Simulation summary

With DD-RSH-CAM with spin-orbit coupling, we obtain for CsKAgSeBr (space group Cmc2_1) a calculated excess of the smallest direct bandgap over the fundamental bandgap at the DD-RSH-CAM level of 0.00 eV.